Simulation summary

Within rev-vdW-DF2, cyclo-C(CH<sub>3</sub>)CH<sub>2</sub>CH<sub>2</sub>CH<sub>2</sub>CH<sub>2</sub> adsorbed on Rh(100) is found to have a shortest C-Rh distance (adsorbate C, surface Rh) of 2.14 Å, a shortest H-Rh distance (adsorbate H, surface Rh) of 2.00 Å and a maximum C–C bond distance in the adsorbate of 1.54 Å.